1. CsMn2P2 in #139, neutral vacant manganese site, 25-atom cell, from the pure elements: MACE-MPA-0 (machine-learned potential) formation enthalpy 1.8 eV
2. CoNiSi2 in #4, neutral nickel-on-cobalt antisite defect, 32-atom cell, from the pure elements: PBE formation enthalpy 0.4 eV
3. In in I4/mmm, neutral In vacancy, 27-atom cell, from the pure elements: PBE formation enthalpy 0.4 eV; vs experimental value: In (I4/mmm): vacancy formation energy = 0.46 eV (positron lifetime)
4. MgN4Si2Zn in #7, neutral vacant silicon site (site 2 of 2), 32-atom cell, from the pure elements: PBE formation enthalpy 11.3 eV
5. CdO4Zn3 in #156, neutral vacant zinc site (site 3 of 3), 32-atom cell, from the pure elements: PBE formation enthalpy 5.1 eV
6. C2TiW in #187, neutral titanium-on-tungsten antisite defect, 32-atom cell, from the pure elements: PBEsol (remark: doubtful) formation enthalpy -1.2 eV
7. N3TiZr2 in #164, neutral vacant titanium site, 24-atom cell, from the pure elements: MACE-MPA-0 (machine-learned potential) formation enthalpy 3.3 eV
8. ThRhGa in P31m, neutral Ga-on-Rh antisite (next to 3 Ga and 6 Th), 27-atom cell, from the pure elements: SevenNet-0 (machine-learned potential) formation enthalpy 0.9 eV
9. hafnia (HfO2) in #29, neutral oxygen self-interstitial, 24-atom cell, Hf-rich: r²SCAN formation enthalpy 7.7 eV
10. Hf3Se8Zr in #164, neutral vacant hafnium site (site 1 of 2), 36-atom cell, from the pure elements: PBE+D3(BJ) formation enthalpy 7.3 eV
11. HfZrTi2O8 in I-4m2, neutral Zr-on-Ti antisite (site 2 of 2), 36-atom cell, from the pure elements: PBE (remark: doubtful) formation enthalpy 0.2 eV
12. Al2As6Ga5P in #160, neutral phosphorus self-interstitial, 42-atom cell, from the pure elements: PBE formation enthalpy 2.9 eV
13. fluoroperovskite cesium calcium fluoride, neutral oxygen interstitial, 35-atom cell, from the pure elements: MACE-MPA-0 (machine-learned potential) formation enthalpy 2.7 eV
14. A15 IrNb3, neutral carbon interstitial, 32-atom cell, Nb-rich: r²SCAN formation enthalpy 1.9 eV
15. S3Sb4Se3 in #6, neutral vacant antimony site (next to 3 S and 3 Se), 40-atom cell, from the pure elements: PET-MAD-S 1.6+D3(BJ) (machine-learned potential) formation enthalpy 2.5 eV
16. Ge4S2SeTe in #6, neutral vacant sulfur site (site 1 of 2), 32-atom cell, from the pure elements: r2SCAN+rVV10 (remark: doubtful: it includes the strain energy of another functional's geometry) formation enthalpy 2.8 eV
17. cubic dititanium carbide, neutral vacant carbon site, 24-atom cell, C-rich: LDA (remark: doubtful: it includes the strain energy of another functional's geometry) formation enthalpy 3.3 eV
18. In2GaAlAs4 in R3m, neutral In vacancy (site 1 of 2), 32-atom cell, from the pure elements: r²SCAN (remark: doubtful) formation enthalpy 3.5 eV
19. PdPtS2Se2 in #4, neutral vacant selenium site (site 1 of 2), 24-atom cell, from the pure elements: LDA (remark: doubtful: it includes the strain energy of another functional's geometry) formation enthalpy 2.7 eV
20. LaCu2In in Fm-3m, neutral In-on-La antisite, 32-atom cell, from the pure elements: PBE (remark: doubtful: it includes the strain energy of another functional's geometry) formation enthalpy 1.5 eV
21. CoNi3Si8 in Pm-3m, neutral Ni interstitial, 24-atom cell, from the pure elements: PBEsol formation enthalpy 0.8 eV
22. Si4Sn in #8, neutral oxygen interstitial, 30-atom cell, Si-rich: PBEsol (remark: doubtful: it includes the strain energy of another functional's geometry) formation enthalpy -3.0 eV
23. NaCl-type cesium iodide, neutral vacant cesium site, 32-atom cell, Cs-rich: r²SCAN (remark: doubtful: it includes the strain energy of another functional's geometry) formation enthalpy 4.9 eV
24. CGe2Si in #115, neutral germanium-on-silicon antisite defect, 32-atom cell, from the pure elements: WC (remark: doubtful: it includes the strain energy of another functional's geometry) formation enthalpy 0.1 eV
25. Sn3GeSe8 in C2/m, neutral Se vacancy (site 1 of 4), 24-atom cell, from the pure elements: LDA (remark: doubtful: it includes the strain energy of another functional's geometry) formation enthalpy 1.4 eV
26. Hg2Zn3S5 in Cm, neutral S vacancy (site 4 of 5), 30-atom cell, from the pure elements: r²SCAN formation enthalpy 2.3 eV
27. rutile iridium dioxide, neutral vacant oxygen site, 24-atom cell, Ir-rich: BLYP (remark: doubtful: it includes the strain energy of another functional's geometry) formation enthalpy 1.8 eV
28. FeSbSe3 in #146, neutral antimony self-interstitial, 30-atom cell, from the pure elements: MACE-MPA-0 (machine-learned potential) formation enthalpy 0.6 eV
29. FeNi6Sb in #123, neutral antimony-on-iron antisite defect, 32-atom cell, from the pure elements: PBEsol formation enthalpy -0.3 eV
30. Ge7Sn in #160, neutral vacant germanium site (site 1 of 7), 32-atom cell, Sn-rich: r²SCAN formation enthalpy 1.5 eV
31. B4AlNSb4 in Cm, neutral Li interstitial, 30-atom cell, from the pure elements: r²SCAN formation enthalpy 0.2 eV
32. zirconium dioxide (ZrO2) in #60, neutral zirconium self-interstitial, 24-atom cell, Zr-rich: PET-OMat-S+D3(BJ) (machine-learned potential) formation enthalpy 3.4 eV